{"formula": "C5NCl5", "sg": "Pc", "xc": "r2SCAN+rVV10", "calculated minimum direct band gap [eV]": 3.54}
{"formula": "RbCuUS4", "sg": "P-1", "xc": "HSE06", "calculated minimum direct band gap [eV]": 1.50}
{"formula": "NpNa2Cs3Cl9", "sg": "P-3m1", "xc": "HSE06", "calculated minimum direct band gap [eV]": 2.63}
{"formula": "FeMgBaF7", "sg": "P21/c", "xc": "HSE06", "calculated minimum direct band gap [eV]": 5.31}
{"formula": "CsGeTaS5", "sg": "P-1", "xc": "HSE06", "calculated minimum direct band gap [eV]": 1.71, "calculated band-gap energy (incl. SOC) [eV]": 1.70, "calculated minimum vertical band gap in the presence of SOC [eV]": 1.70, "lab value": "CsGeTaS5 (triclinic): band gap = 1.99 eV"}
{"formula": "YSeO3Cl", "sg": "Pnma", "xc": "HSE06", "calculated minimum direct band gap [eV]": 6.10, "calculated band-gap energy (incl. SOC) [eV]": 6.02}
{"formula": "Rb4GeTcS6", "sg": "P1", "xc": "HSE06", "calculated minimum direct band gap [eV]": 2.02}
{"formula": "K5Li2PrF10", "sg": "Pnma", "xc": "HSE06", "remark": "4f levels left out", "calculated minimum direct band gap [eV]": 8.81}
{"formula": "ordered RuSb1.5As0.5", "sg": "Pm", "xc": "r2SCAN", "calculated minimum direct band gap [eV]": 0.60, "calculated band-gap energy (incl. SOC) [eV]": 0.10}
{"formula": "Sc3MnO7", "sg": "P21", "xc": "HSE06", "calculated minimum direct band gap [eV]": 1.78}
{"formula": "Tl2InPuS4", "sg": "P2/m", "xc": "HSE06", "calculated minimum direct band gap [eV]": 0.92}
{"formula": "Ru3ScBa4O12", "sg": "R-3m", "xc": "r2SCAN", "calculated minimum direct band gap [eV]": 0.33}
{"formula": "MoNaK2O3F3", "sg": "P42nm", "xc": "HSE06", "calculated minimum direct band gap [eV]": 4.65, "calculated band-gap energy (incl. SOC) [eV]": 4.65}
{"formula": "Be3Mn4Si3O12S", "sg": "P-43n", "xc": "HSE06", "calculated minimum direct band gap [eV]": 4.77}
{"formula": "Sr3Tc2O7", "sg": "I4/mmm", "xc": "HSE06", "calculated minimum direct band gap [eV]": 3.16}
{"formula": "PbK", "sg": "I41/acd", "xc": "HSE06", "calculated minimum direct band gap [eV]": 0.99, "calculated band-gap energy (incl. SOC) [eV]": 0.76, "calculated minimum vertical band gap in the presence of SOC [eV]": 0.89}